Calculated properties

- zirconium zinc sulfide Zr₃ZnS in Cmcm, no. 63: DFT (r2SCAN) shortest Zr–S bond length 2.47 Å, shortest Zr–Zn bond length 2.76 Å
- Ni₅Sb(PO₄)₆ in R3, no. 146: r2SCAN+U shortest P–O bond length 1.49 Å, shortest Sb–O bond length 1.92 Å, shortest Ni–O bond length 1.96 Å